Computed values

At the PBEsol ΔSCF on HSE06 geometries level, an Al atom (bonded to 4 O at 1.76 to 1.95 Å and 1 Zr at 3.20 Å; 1.8 Å from the defect's centre; 1.0 Å into the amorphous Al2O3 from the interface) at an O vacancy (charge +1; spin moment 1 μB; 0.5 Å into the amorphous Al2O3 from the interface) in a stack of a-ZrO2 on a-Al2O3 (remark: atoms' shifts narrowly missed their lab check; one small model of the interface; the frozen core made Al's shifts 12% off in test molecules) shows an initial-state contribution to the Al 2p core-level shift relative to the same atom without the defect of 0.14 eV.